DFT results

Task: estimate the VASP (PBEsol, Makov-Payne) result for fourfold vacancy in HfO2 at Δμ(O) = −1 eV.
Answer: thermal trap depth of the first electron 1.83 eV, U_eff 0.350 eV and E_b 0.000 eV